r2SCAN+rVV10 with HSE06 band edges gives an orthorhombic TiGe2(111) contact to rhombohedral NaN3(11-20), fit 2 (remark: this method failed a lab check: a barrier's change between two metals on one substrate) an electron barrier of 3.24 eV and a hole barrier of 2.00 eV.
r2SCAN+rVV10 with HSE06 band edges predicts that PtS2 monolayer supported on Ga(010) (remark: this method failed a lab check: a barrier's change between two contacts, against spectra) has an electron barrier of 0.974 eV and a hole barrier of 1.68 eV.
r2SCAN+rVV10 with HSE06 band edges gives Fm-3m Yb(110) on F-43m CdTe(110) (remark: this method failed a lab check: a barrier's change between two metals on one substrate) an electron barrier of -0.174 eV and a hole barrier of 1.46 eV.
r2SCAN+rVV10 with HSE06 band edges gives a tetragonal NbRu(110) contact to orthorhombic Pb2OClF(010) (remark: this method failed a lab check: a barrier's change between two metals on one substrate) an electron barrier of 0.524 eV and a hole barrier of 2.81 eV.
r2SCAN+rVV10 with HSE06 band edges gives a hexagonal V2AlC(0001) contact to cubic BaO(100) (remark: this method failed a lab check: a barrier's change between two metals on one substrate) an electron barrier of 0.671 eV and a hole barrier of 2.56 eV.
r2SCAN+rVV10 with HSE06 band edges predicts that an orthorhombic ScSi(010) contact to cubic CaF2(110) (remark: this method failed a lab check: a barrier's change between two metals on one substrate) has an electron barrier of 1.49 eV and a hole barrier of 8.00 eV.
r2SCAN+rVV10 with HSE06 band edges gives phosphorene monolayer supported on HfSiS (remark: this method failed a lab check: a barrier's change between two contacts, against spectra) an electron barrier of 0.788 eV and a hole barrier of 0.730 eV.
r2SCAN+rVV10 with HSE06 band edges gives a cubic TbHg(110) contact to monoclinic BeP2(110) (remark: this method failed a lab check: a barrier's change between two metals on one substrate; 4f levels left out) an electron barrier of 0.652 eV and a hole barrier of 0.897 eV.
r2SCAN+rVV10 with HSE06 band edges predicts that a tetragonal Mo2N(101) contact to hexagonal GaN(11-20) (remark: this method failed a lab check: a barrier's change between two metals on one substrate) has an electron barrier of 1.03 eV and a hole barrier of 2.17 eV.
r2SCAN+rVV10 with HSE06 band edges gives P6/mmm TiB2(0001) on R-3m Ca2Pt3O8(0001) (remark: this method failed a lab check: a barrier's change between two metals on one substrate) an electron barrier of 1.63 eV and a hole barrier of 1.33 eV.
r2SCAN+rVV10 with HSE06 band edges gives a hexagonal AlTi4N3(0001) contact to orthorhombic CaZrO3(001) (remark: this method failed a lab check: a barrier's change between two metals on one substrate) an electron barrier of 0.789 eV and a hole barrier of 4.84 eV.
r2SCAN+rVV10 with HSE06 band edges gives Pm-3n Nb3Sn(100) on I-42d SiO2(100) (remark: this method failed a lab check: a barrier's change between two metals on one substrate) an electron barrier of 2.83 eV and a hole barrier of 4.99 eV.
Measurements on Ti on CdS find a Schottky barrier for electrons of 0.84 eV (n-type). r2SCAN with HSE06 band edges predicts that Ti on CdS(10-10) (remark: this method failed a lab check: a barrier's change between two contacts on one III–V crystal; this method failed a lab check: a barrier's change between two nitrides or other such compounds on Si or Ge) has an electron barrier of 0.0803 eV and a hole barrier of 2.08 eV.
r2SCAN+rVV10 with HSE06 band edges predicts that a cubic VH2(110) contact to orthorhombic Sr3GeO(100) (remark: this method failed a lab check: a barrier's change between two metals on one substrate) has an electron barrier of 0.556 eV and a hole barrier of 0.102 eV.
r2SCAN+rVV10 with HSE06 band edges predicts that a hexagonal La(0001) contact to rhombohedral LiTaO3(11-20) (remark: this method failed a lab check: a barrier's change between two metals on one substrate) has an electron barrier of 0.515 eV and a hole barrier of 4.73 eV.
r2SCAN+rVV10 with HSE06 band edges gives a cubic YPt2(110) contact to tetragonal AgAlTe2(110) (remark: this method failed a lab check: a barrier's change between two metals on one substrate) an electron barrier of 1.13 eV and a hole barrier of 0.835 eV.
r2SCAN+rVV10 with HSE06 band edges predicts that WSe2 monolayer supported on Ag(110) (remark: this method failed a lab check: a barrier's change between two contacts, against spectra) has an electron barrier of 0.479 eV and a hole barrier of 1.27 eV.
r2SCAN+rVV10 with HSE06 band edges gives Cr(110) deposited on LiNbO3(11−20) (lithium niobate structure) an electron barrier of 0.817 eV.
r2SCAN+rVV10 with HSE06 band edges gives Au(111) deposited on MgWO4(010) (wolframite structure) an electron barrier of 1.91 eV.
r2SCAN+rVV10 with HSE06 band edges gives a tetragonal FePt(001) contact to tetragonal BaWO4(001) (remark: this method failed a lab check: a barrier's change between two metals on one substrate) an electron barrier of 1.02 eV and a hole barrier of 5.19 eV.
r2SCAN+rVV10 with HSE06 band edges gives MoSi2N4 monolayer supported on TaS2 (remark: this method failed a lab check: a barrier's change between two contacts, against spectra) an electron barrier of 1.97 eV and a hole barrier of 0.408 eV.
r2SCAN+rVV10 with HSE06 band edges predicts that a rhombohedral Ti2O3(0001) contact to cubic CdSe(111)A (remark: this method failed a lab check: a barrier's change between two metals on one substrate) has an electron barrier of -0.418 eV and a hole barrier of 1.81 eV.
r2SCAN+rVV10 with HSE06 band edges predicts that a cubic Au(111) contact to orthorhombic Y3TaO7(110) (remark: this method failed a lab check: a barrier's change between two metals on one substrate) has an electron barrier of 2.18 eV and a hole barrier of 2.88 eV.
r2SCAN+rVV10 with HSE06 band edges predicts that an orthorhombic TaB(010) contact to orthorhombic Te2SO7(010) (remark: this method failed a lab check: a barrier's change between two metals on one substrate) has an electron barrier of 2.07 eV and a hole barrier of 2.75 eV.
r2SCAN+rVV10 with HSE06 band edges predicts that a cubic PdCu3(111) contact to rhombohedral Ba3As2O8(0001) (remark: this method failed a lab check: a barrier's change between two metals on one substrate) has an electron barrier of 3.26 eV and a hole barrier of 3.01 eV.
r2SCAN+rVV10 with HSE06 band edges predicts that Fm-3m TiN(100) on P63/mmc WSe2(0001) (remark: this method failed a lab check: a barrier's change between two metals on one substrate) has an electron barrier of 0.332 eV and a hole barrier of 1.08 eV.
r2SCAN+rVV10 with HSE06 band edges predicts that Cu(001) deposited on MgO(001) (rock salt structure) has an electron barrier of 3.59 eV.
r2SCAN+rVV10 with HSE06 band edges gives Fm-3m HfB12(110) on P2/c ScTaO4(110) (remark: this method failed a lab check: a barrier's change between two metals on one substrate) an electron barrier of 1.58 eV and a hole barrier of 4.21 eV.
r2SCAN+rVV10 with HSE06 band edges predicts that a cubic NbRh3(110) contact to monoclinic ZrSe3(001) (remark: this method failed a lab check: a barrier's change between two metals on one substrate) has an electron barrier of -0.00718 eV and a hole barrier of 0.954 eV.
r2SCAN+rVV10 with HSE06 band edges predicts that monolayer MoSe2 on RhTe2 (remark: this method failed a lab check: a barrier's change between two contacts, against spectra) has an electron barrier of 1.01 eV and a hole barrier of 0.793 eV.
r2SCAN+rVV10 with HSE06 band edges predicts that a tetragonal CoPt(001) contact to orthorhombic SiSe2(010) (remark: this method failed a lab check: a barrier's change between two metals on one substrate) has an electron barrier of 1.64 eV and a hole barrier of 1.01 eV.
r2SCAN+rVV10 with HSE06 band edges predicts that a cubic Nb(110) contact to cubic Lu2O3(110) (remark: this method failed a lab check: a barrier's change between two metals on one substrate) has an electron barrier of 1.42 eV and a hole barrier of 4.30 eV.